First-principles data

Formula, Functional, Distance to the nearest Ag atom (at the easiest hop's saddle) [Å], Height above the clean surface's outermost atom (at the easiest hop's saddle) [Å], Bader charge (at the easiest hop's saddle) [e], Magnitude of its Hirshfeld spin moment (at the easiest hop's saddle) [μB]
lone Ge ad-atom on Ag(100), r2SCAN+rVV10, 2.45, 1.80, 0.19, 0.00